Formula; Space group; System; Functional; Remark; b(¹⁸⁹Os) (with A∥ = a + 2b) [MHz]
rutile tin(IV) oxide; No. 136; Os_{Sn} defect, charge +3, spin 1/2, about D2h symmetry, nucleus: Os with 6 O at 1.85 to 1.89 Å, part of the defect and with the most spin; DD-PBE0 on HSE06 geometries; "transition-metal guests' couplings missed their lab check; the orbital term is left out, and may be large; the isotropic part lacks core polarization"; -75.5